First-principles data

β-Si3N4 (P63/m, #176), C-Hf pair (C_Si–Hf_Si), N↑ − N↓ equivalent to 1 μB at q = +1 and 0 μB at q = 0, higher-lying local minimum at q = 0
functional: DD-r2SCAN
transition level ε(+/0) measured from the VBM: 1.66 eV
transition level ε(+/0) measured down from the CBM: 5.29 eV

rhombohedral Bi2Te3 (R-3m), Be on Bi's site
functional: DD-RSH-CAM + a hydrogenic model with r2SCAN's band mass
remark: spin-orbit coupling matters here, and is left out; this method missed its lab check
transition level ε(0/-) measured from the VBM: 0.00 eV
transition level ε(0/-) measured down from the CBM: 0.70 eV